Simulation summary

Se-for-N substitution at a threefold N bonded to three Al, close to the Al2O3-on-Al0.25Ga0.75N(0001) interface, at a depth of 1.3 Å in Al0.25Ga0.75N, measured from interface 2 between its N face (000-1) and Al2O3
functional: DFT-HSE06
remark: one site in one model; this method missed its lab check
isotropic part of the 14N hyperfine tensor at the atom with the largest spin, charge state +1: 28.8 MHz

interstitial O near the interface of SiO2 on the polar faces of GaN, 0.2 Å into the GaN from interface 1, the Ga face, (0001), of GaN against SiO2, bonded to 2 Ga + 1 N at charge +2, bonded to 3 Ga at charge -2
functional: DFT-HSE06
remark: one site in one model; this method missed its lab check
isotropic part of the 14N hyperfine tensor at the atom with the largest spin, charge state +2: 21.5 MHz

Al vacancy close to the SiO2/Al0.25Ga0.75N interface for the two polar orientations of Al0.25Ga0.75N, 3.9 Å inside Al0.25Ga0.75N from its N-polar (000-1) interface with SiO2 (interface 2), bonded to 4 N
functional: DFT-HSE06
remark: one site in one model; the defect moves or rebonds away from this site; this method missed its lab check
isotropic part of the 14N hyperfine tensor at the atom with the largest spin, charge state +4: 25.4 MHz

an O vacancy with added N near the interface of Al2SiO5 on GaN(0001), 0.8 Å into the amorphous Al2SiO5 from interface 1, the Ga face, (0001), of GaN against Al2SiO5
functional: DFT-HSE06
remark: one site in one model; this method missed its lab check
isotropic part of the 14N hyperfine tensor at the atom with the largest spin, charge state +3: 24.9 MHz